First-principles data

Crystal  Symmetry  Case  Functional  Remark  Surface energy [J/m²]
AgSbTeO6  P-31c  (0001) surface  r²SCAN  may be polar  0.66